DFT results

La4Cu3O4S4 (I-42m) by DFT (r2SCAN) -> bulk modulus 82 GPa